Calculated properties

[PBE] Pb3GeSn2 in P3m1, (11-20) facet, d_slab = 7.1 Å: mean distance to the nearest neighbour = 2.910 Å, distance between the film's outermost nuclei = 5.715 Å, shortest distance between two atoms = 2.788 Å
[PBE] YScInN3 in I4mm, (110) surface, 9.5 Å film: mean distance to the nearest neighbour = 2.255 Å, distance between the film's outermost nuclei = 7.204 Å, shortest distance between two atoms = 2.157 Å
[PBE] ordered Ga0.5Al0.5Sb in R3m, (11-20) facet, d_slab = 6.6 Å: mean distance to the nearest neighbour = 2.684 Å, distance between the film's outermost nuclei = 4.917 Å, shortest distance between two atoms = 2.672 Å
[PBE+D3(BJ)] 1T-tin(IV) selenide in P-3m1, 2D sheet, 4-layer-thick film: mean distance to the nearest neighbour = 2.731 Å, height between the outermost atoms = 21.27 Å, mean spacing of the layers = 6.024 Å
[rev-vdW-DF2] rhombohedral chromium trichloride, 2D sheet, number of layers: 1: mean distance to the nearest neighbour = 2.342 Å, height between the outermost atoms = 2.669 Å, lattice constant a = 5.951 Å
[LDA] Au4O3S3 in C2, (100) facet, d_slab = 12.9 Å: mean distance to the nearest neighbour = 2.083 Å, distance between the film's outermost nuclei = 12.74 Å, shortest distance between two atoms = 1.920 Å
[PBEsol] ScGaAlN3 in P3m1, (11-20) facet, d_slab = 6.4 Å: mean distance to the nearest neighbour = 1.887 Å, distance between the film's outermost nuclei = 5.173 Å, shortest distance between two atoms = 1.808 Å
[PBEsol] AuIn in P4/mmm, (110) facet, d_slab = 7.8 Å: mean distance to the nearest neighbour = 2.922 Å, distance between the film's outermost nuclei = 5.296 Å, shortest distance between two atoms = 2.922 Å
[PBE] FeB-type titanium monosilicide in Pnma, (100) facet, d_slab = 16.3 Å: mean distance to the nearest neighbour = 2.472 Å, distance between the film's outermost nuclei = 14.69 Å, shortest distance between two atoms = 2.381 Å
[r2SCAN] trivanadium tetrasulfide in P63/m, (0001) facet, d_slab = 8.0 Å: mean distance to the nearest neighbour = 2.270 Å, distance between the film's outermost nuclei = 7.170 Å, shortest distance between two atoms = 2.169 Å
[PBEsol] ordered Sn0.5Ge0.5O2 in P21/c, (010) facet, d_slab = 7.0 Å: mean distance to the nearest neighbour = 1.896 Å, distance between the film's outermost nuclei = 6.664 Å, shortest distance between two atoms = 1.824 Å
[PBE+D3(BJ)] Bi2Sb4Se3Te6 in C2/m, 2D sheet, 2-layer-thick film: mean distance to the nearest neighbour = 2.983 Å, height between the outermost atoms = 17.08 Å, mean spacing of the layers = 9.894 Å
[PBE] ordered Hf0.5Zr0.5 in P-6m2, (11-20) facet, d_slab = 9.6 Å: mean distance to the nearest neighbour = 3.045 Å, distance between the film's outermost nuclei = 7.798 Å, shortest distance between two atoms = 3.010 Å
[PBEsol] aluminum oxide in R3m, (11-20) facet, d_slab = 9.1 Å: mean distance to the nearest neighbour = 1.802 Å, distance between the film's outermost nuclei = 8.666 Å, shortest distance between two atoms = 1.706 Å
[PBEsol] Ca2SbBr in P-6m2, (11-20) facet, d_slab = 10.6 Å: mean distance to the nearest neighbour = 3.020 Å, distance between the film's outermost nuclei = 8.778 Å, shortest distance between two atoms = 3.008 Å
[PBE] AgBiO2 in Pmc21, (110) facet, d_slab = 3.5 Å: mean distance to the nearest neighbour = 2.113 Å, distance between the film's outermost nuclei = 2.288 Å, shortest distance between two atoms = 2.033 Å
[PBEsol] HfZrIn2 in P21/m, (010) surface, 8.2 Å film: mean distance to the nearest neighbour = 2.879 Å, distance between the film's outermost nuclei = 7.255 Å, shortest distance between two atoms = 2.804 Å
[r2SCAN] NiFe in Pmma, (001) facet, d_slab = 8.6 Å: mean distance to the nearest neighbour = 2.431 Å, distance between the film's outermost nuclei = 6.839 Å, shortest distance between two atoms = 2.412 Å
[PBEsol] PtPd3Ni2Si3 in Amm2, (010) facet, d_slab = 5.3 Å: mean distance to the nearest neighbour = 2.308 Å, distance between the film's outermost nuclei = 4.119 Å, shortest distance between two atoms = 2.241 Å
[rVV10] SnGeBi4S8 in C2/m, 2D sheet, 2-layer-thick film: mean distance to the nearest neighbour = 2.772 Å, height between the outermost atoms = 22.59 Å, mean spacing of the layers = 12.58 Å
[PBE] cobalt arsenide in Pnma, (010) facet, d_slab = 3.5 Å: mean distance to the nearest neighbour = 2.326 Å, distance between the film's outermost nuclei = 2.476 Å, shortest distance between two atoms = 2.326 Å
[PBEsol] Cs2TiCl3Br3 in R3m, (11-20) surface, 3.7 Å film: mean distance to the nearest neighbour = 2.630 Å, distance between the film's outermost nuclei = 3.592 Å, shortest distance between two atoms = 2.326 Å
[PBE] TiMoCoAu in P4mm, (110) facet, d_slab = 9.0 Å: mean distance to the nearest neighbour = 2.529 Å, distance between the film's outermost nuclei = 6.957 Å, shortest distance between two atoms = 2.363 Å
[PBEsol] titania in Pnma, (001) facet, d_slab = 13.5 Å: mean distance to the nearest neighbour = 1.834 Å, distance between the film's outermost nuclei = 12.28 Å, shortest distance between two atoms = 1.775 Å